Computed values

[r2SCAN meta-GGA] L12 Fe3Al, Pd_Fe center, 4.17% Pd doping: mean dopant–neighbour distance over the 12 closest atoms = 2.623 angstrom, ΔV/V (per-atom volumes) = 1.234 %
[HSE06 hybrid DFT] monoclinic Hf3Se4 (space group C2/m, No. 12), (0 1 0) facet, t_film = 8.9 Å: density of electronic states g(E) within roughly 0.2 eV on either side of the Fermi level = 0.391 states/eV per atom
[r2SCAN meta-GGA] FeB-type TiB, (1 1 0) facet, t_film = 4.1 Å: density of electronic states g(E) within roughly 0.2 eV on either side of the Fermi level = 0.675 states/eV per atom
[TASK] rhombohedral Ga2Al5As4Sb3 (space group R3m, No. 160), V_Sb^{0} center (site 3 of 3), cell size N_atoms = 42 (remark: doubtful: the moment doesn't fit the electron count, so bands are partly filled on this k-mesh): net μ_spin per cell = 0.562 μB, maximum site-projected spin moment = 0.057 μB
[AM05+U] AgAu2VSe4 (space group P-42m): reciprocal of the direction-averaged inverse hole effective mass = 0.413 m₀
[DFT-LDA] V3Mo2Rh (space group P4/mmm), (101) surface, 8.6 Å film: work function = 3.47 eV
[DFT (PBEsol)] tetragonal LaCuZnGa2 (space group I-4m2, No. 119), (1 0 0) facet, t_film = 6.4 Å (remark: doubtful): density of electronic states g(E) within roughly 0.2 eV on either side of the Fermi level = 0.677 states/eV per atom
[r2SCAN meta-GGA] trigonal V2CoNi2Si4 (space group P3m1, No. 156), (11-20) facet, t_film = 5.6 Å (remark: doubtful): work function = 4.41 eV